At the rev-vdW-DF2 level, the surface step MoI* + H* → Mo* + HI* on a Mo(111) surface shows a transition-state Mo–I bond length for the bond being broken of 3.80 Å, an I···H distance in the TS geometry (bond making) of 1.79 Å, a TS imaginary mode frequency with a frozen slab (absolute value) of 308 cm^-1, a q_Bader(ads) at the TS of -0.35 e and a ΔE_ZPE‡ for the forward reaction of -0.06 eV.

At the rev-vdW-DF2 level, the reaction MoI* → Mo* + I* on Mo/N-terminated β-Mo2N(001) shows a transition-state Mo–I bond length for the bond being broken of 3.20 Å, a TS imaginary mode frequency with a frozen slab (absolute value) of 33 cm^-1, a q_Bader(ads) at the TS of -0.36 e and a ΔE_ZPE‡ for the forward reaction of -0.01 eV.